DFT results

r2SCAN+rVV10 run on free-standing (010) slab of polar orthorhombic (Pca21) HfO₂ with 6 cation layers, P ∥ c, 1 HCl(ads) per face, 26 Å² cell (remark: not checked against measurements; the bare film is only metastable) finished: adsorption energy per HCl relative to the bare film (negative if favorable) = -2.264 eV
DFT (r2SCAN) run on amorphous indium gallium oxide with an atomic In:Ga ratio of 1:2, O atom (bonded to 1 In and 2 Ga; 2.70 Å from the defect) at an O vacancy with two H 3.5 and 4.1 Å away (charge 0; as two H on metals; the missing O was bonded to 1 In and 2 Ga; the metals nearest to the vacant site are Ga at 2.0 Å, In at 2.0 Å, Ga at 2.3 Å, In at 3.0 Å and In at 3.5 Å) (remark: not checked against measurements; a learned potential made the glass; with the core hole its sign may differ) finished: initial-state O 1s binding energy relative to the average for oxygen in the defect-free film = 0.31 eV, O 1s BE shift (initial state only, same atom, defective minus pristine) = 0.51 eV
r2SCAN+rVV10 run on SiO₂(101) (α-cristobalite, 4.9 single silanols/nm²), reaction O-Si(SiCl3)Cl2* + tBuOH → O-Si(SiCl3)Cl(OtBu)* + HCl (co-reactant's ligand exchange; following O-H* + Si2Cl6 → O-Si(SiCl3)Cl2* + HCl; the grafted Si is bonded to one O of the surface; SiCl3 = trichlorosilyl), simulation cell of area 1.63 nm² (remark: this method missed its lab check on barriers; a higher saddle may lie on the way) finished: activation energy Ea measured from the adsorbed state = 0.66 eV, energy of the transition state with respect to the infinitely separated reactants = -0.23 eV, reverse barrier height measured from the adsorbed product state = 0.62 eV, overall activation energy (maximum energy increase from any state to any later state, including desorption) = 0.66 eV
PBEsol ΔSCF on HSE06 geometries run on orthorhombic Hf₀.₅Zr₀.₅O₂(100) slab supported on non-crystalline SiO₂, Hf atom (bonded to 7 O at 1.99 to 2.61 Å and 1 F at 2.17 Å; bonded to the added F; 0.7 Å into the orthorhombic Hf0.5Zr0.5O2 from the interface) at an O vacancy with added F (charge +1; 0.7 Å into the orthorhombic Hf0.5Zr0.5O2 from the interface) in a stack (remark: atoms' shifts narrowly missed their lab check; one small model of the interface; the alloy is an ordered stand-in; the frozen core made Hf's shifts 21% too large in test molecules) finished: Hf 4f binding-energy shift relative to the defect-free orthorhombic Hf₀.₅Zr₀.₅O₂ mean line = 0.94 eV, initial-state ΔEB of Hf 4f relative to the mean line in orthorhombic Hf₀.₅Zr₀.₅O₂ without the defect = 0.78 eV, screening part of the Hf 4f XPS chemical shift, measured from the mean line position within the orthorhombic Hf₀.₅Zr₀.₅O₂ with the defect absent = 0.16 eV
hybrid DFT (HSE06) run on β-Si₃N₄, Mg–Hf complex (Mg_Si–Hf_Si), charge -1, spin 1/2, about Cs symmetry, nucleus: Mg with 4 N at 1.90 to 2.01 Å, part of the defect, 2.01 Å from the atom with the most spin finished: integrated spin magnetization in the atom's Voronoi volume = -0.002 electrons, PAW-sphere s spin population of the atom = -0.001 electrons, p-orbital spin population in the atom's PAW sphere = -0.002 electrons
r2SCAN+rVV10 run on InGaZnO₄ (amorphous, surface OH: 6.9 nm⁻²), loss peak (mostly the symmetric C-H stretch of CH3 bonded to Al) in the infrared difference spectrum (after less before, reacting groups only, field normal to the surface, 20 cm-1 line width) of the step O-AlMe(OiPr)* + H2O → O-Al(OH)(OiPr)* + CH4 (earlier: AlMe2(OiPr) monomer binds at O-H and loses Me as CH4), simulation cell of 1.2 nm² (remark: not checked against measurements; one small patch, and a learned potential made the glass; the product may have lower forms) finished: decrease in IR intensity per cell (single-line equivalent, matched by peak height) = 17 km/mol
r2SCAN on r2SCAN+rVV10 geometries run on SiOCN glass (H atomic fraction 11%, model stoichiometry Si₄₀O₄₀N₁₈C₁₀H₁₄), reaction Si-O + HBr → Si-Br + H-O of one molecule with one Si-O bond, local geometry of one site selected for a low transition state: Si–O 1.63 Å, Si–O–Si 156°, 4 O nearest neighbours at the attacked Si, 2 Si at the leaving O (remark: not checked against measurements; the glass is a bond-switching model) finished: insertion energy of the intact molecule from the gas phase to a site beside the bond in the empty glass = -0.28 eV
r2SCAN on HSE06 geometries run on wurtzite AlN (space group P63mc), Zr on Al's site next to interstitial H, charge +1, spin 1/2, about Cs symmetry, nucleus: Al with 4 N at 1.88 to 1.90 Å, 3.92 Å from the atom with the most spin, mean of 2 alike (remark: this charge is never the stable one; the isotropic part lacks core polarization) finished: a_iso(²⁷Al) = 27.6 MHz, ²⁷Al anisotropic hyperfine constant b (A∥ = a + 2b) = 3.30 MHz
ωB97M-V/SMD//B3LYP-D4 run on intermediate in the aqueous cleavage of the Si-O bond of Si(OH)2-O in the ring Si(OH)2O(SiH2O)2 (a cluster model of strained SiO2) by F⁻ with NH4⁺, 3 further explicit waters, etchant at 1 mol/L, its parts already together, associative path; at this point: adduct finished: Wiberg bond index of the Si–O bond to the leaving group = 0.50, IAO charge on the central Si atom = 1.90 e, charge of the departing O atom in the intrinsic atomic orbital basis = -1.03 e, WBI(Si–F, new bond) = 0.49
DFT (r2SCAN) run on amorphous mixed oxide of indium, gallium and zinc in the atomic proportions 10:1:1, O atom (bonded to 2 In and 1 Zn; 3.67 Å from the defect) at interstitial H (charge -1; as a hydroxyl; nearest metals In at 2.6 Å, In at 2.6 Å, In at 2.8 Å, In at 2.9 Å and Zn at 2.9 Å) (remark: not checked against measurements; a learned potential made the glass; metals trap two of the electrons, and in HSE06 such forms are almost never as stable as charge +1; includes a lasting rearrangement of the glass; without the cell's charged background, about 0.2 eV higher per unit of positive charge; with the core hole its sign may differ) finished: initial-state O 1s binding energy relative to the average for oxygen in the defect-free film = -0.78 eV, O 1s BE shift (initial state only, same atom, defective minus pristine) = -0.01 eV
TASK on r2SCAN+rVV10 geometries run on 2H-WS₂ (space group P63/mmc) with Ru replacing 4.17% of the W atoms (7.7×10²⁰ cm⁻³), layered bulk, q = 0 dopants in a periodic supercell, cell fixed at the host r2SCAN+rVV10 lattice, dopant site mm2, spin-orbit coupling not included (remark: not checked against measurements; another form is close in energy, and other methods may prefer it; the valence band edge is ill-defined) finished: theoretical mean energy of the Ru d level in the gap (above the valence band edge) = 1.23 eV, theoretical bottom of the Ru d level in the gap (above the valence band edge) = 1.02 eV, theoretical top of the Ru d level in the gap (above the valence band edge) = 1.34 eV, filling of the Ru d level in the gap = 0.0 %, share on Ru of the Ru d level in the gap = 35 %
HISS run on H at an interstitial site in amorphous In-Sn-Zn oxide (In:Sn:Zn = 4:1:1 at. ratio), sample #2 (150 atoms), Fermi level at the CBM, relative to ½H₂ (remark: a learned potential made the glass; not checked against measurements; includes a lasting rearrangement of the glass) finished: energy of formation at the most favourable site as a hydroxyl group with two neighbouring trapped electrons (charge -1) = 0.15 eV
LAK on r2SCAN geometries run on amorphous gallium zinc oxide with an atomic Ga:Zn ratio of 1:2, Ga atom (bonded to 4 O; 3.84 Å from the defect) at an O vacancy (charge 0; the missing O was bonded to 1 Ga and 3 Zn; nearest metals Zn at 1.5 Å, Ga at 1.7 Å, Zn at 2.2 Å, Zn at 2.2 Å and Zn at 3.3 Å) (remark: such values missed their lab check; a learned potential made the glass) finished: ⁷¹Ga quadrupole coupling constant (C_Q) = 13.4 MHz
LAK on r2SCAN geometries run on amorphous mixed oxide of indium, gallium and zinc in the atomic proportions 4:2:3, metal atom (of those within 4 Å) whose 1s level changes most at an O vacancy (charge +2) (remark: such values missed their lab check, which had only other elements; a learned potential made the glass; some sites include a lasting rearrangement of the glass) finished: 11-site mean of the magnitude of C_Q = eQV_zz/h for In-115 where the atom in question is In = 240 MHz, magnitude of the ¹¹⁵In NQCC C_Q, lowest of 11 In-occupied sites = 164 MHz, maximum magnitude of the ¹¹⁵In quadrupolar coupling constant C_Q over 11 In sites = 358 MHz, standard deviation (1σ) of the magnitude of the ¹¹⁵In quadrupolar coupling constant C_Q over 11 In sites = 57 MHz, ¹¹⁵In C_Q magnitude (mean of the 4 sites with 4 O neighbors) = 220 MHz, ¹¹⁵In C_Q magnitude (mean of the 7 sites with 5 O neighbors) = 251 MHz
RPBE//rev-vdW-DF2 run on SiHI2 adsorbed on Co/Si-terminated CoSi(100) precovered with 2.6 acac per nm², 1.56 nm² cell, acac: acetylacetonate (remark: the same calculation in rev-vdW-DF2 missed its lab check on clean surfaces) finished: formation energy E_f with respect to gaseous HI, SiH₄ and H₂ = -1.03 eV
RPBE on r2SCAN+rVV10 geometries run on single Sc atom on freestanding 1T-PtS₂ monolayer with one S vacancy in the top S layer (remark: the same calculation in r2SCAN+rVV10 missed its lab check; at its deepest site the atom has taken the place of one Pt, which it pushed off; a lower state that displaces an atom of the sheet isn't counted) finished: binding energy at the most stable site, relative to the free atom (positive = bound) = 5.41 eV, energy of the most strongly bound site measured from the adatom state on the pristine sheet = -1.77 eV
hybrid DFT (HSE06) run on Si self-diffusion along the Σ19 (331)[1-10] symmetric tilt grain boundary in diamond-cubic Si, with charge 0 (remark: not checked against measurements; not relaxed in its magnetic state) finished: migration activation energy of Si monovacancies along [11̄0] = 1.24 eV, migration activation energy of Si monovacancies along [116̄] = 1.84 eV
PBE0-D3(BJ)//ωB97X-D3(BJ) run on homogeneous gas reaction in which In(CH₃)₃ and SnCl₄ swap ligands to yield In(CH₃)₂Cl and Sn(CH₃)Cl₃ (remark: not checked against measurements) finished: Δ‡H at 298 K (singlet PES, referenced to separated reactants) = 6.5 kJ mol⁻¹
DD-r2SCAN run on zinc-blende GaAs (space group F-43m), Bi on Ga's site, in its lowest form at each charge finished: triply degenerate eigenvalue of the elastic dipole tensor (q = 0, > 0 for dilatation of the crystal) = 11.1 eV
rev-vdW-DF2//r2SCAN+rVV10 run on β-ZrF4(-111), ligand transfer F* + Zn(C2H5)2 → C2H5* + ZnF(C2H5), which hands C2H5 to a top Zr atom (originally bonded to 6 F), 1.80 nm² cell (remark: r2SCAN+rVV10 missed its lab check on barriers; a lower path may exist; the product has a lower form) finished: overall energy barrier, desorption included (largest energy rise from any state to any later state) = 2.25 eV
PBE0-D3(BJ)//ωB97X-D3(BJ) run on the gas-phase dissociative ionization e⁻ + PdCl2(cod) → PdCl(cod)⁺ + Cl + 2 e⁻, cod: 1,5-cyclooctadiene (remark: not checked against measurements) finished: 0 K thermochemical limit for the reaction = 9.90 eV
HISS run on As vacancy near the Al₂O₃/In-terminated InAs(001) interface, interface 1, upper (001) surface of InAs, cation-terminated, adjoining Al₂O₃: site 2.0 Å within InAs, bonded to 4 In (remark: one site in one model; a metastable level in HSE06; a nearby site is lower; a lower state of another sort isn't counted; includes a wider rearrangement of the stack; the defect moves or rebonds away from this site; not converged with the cell's size; the same calculation in HSE06 missed its lab check) finished: trap energy ET − EV for the +2/+1 transition, with respect to the InAs valence band = 0.12 eV
LAK on r2SCAN geometries run on amorphous mixed oxide of indium, gallium and zinc in the atomic proportions 2:1:3, O atom (bonded to 1 In, 1 Ga and 2 Zn; 2.88 Å from the defect) at an O vacancy (charge 0; the missing O was bonded to 1 In, 1 Ga and 1 Zn; nearest metals Ga at 1.7 Å, Zn at 1.7 Å, In at 2.2 Å, In at 3.0 Å and Zn at 3.3 Å) (remark: such values missed their lab check; a learned potential made the glass) finished: ¹⁷O C_Q = -1.27 MHz
hybrid DFT (HSE06) run on substitutional nitrogen (N_O) near the interface in an amorphous Al₂O₃-on-In₃GaZn₂O₈ stack, both layers amorphous, distance to interface 1 = 0.2 Å, in a-Al₂O₃, Al coordination number 3 (remark: one site in one model; not converged with the cell's size; this method missed its lab check; includes rebonding) finished: ΔQ (+2/+1) = 9.4 amu^½ Å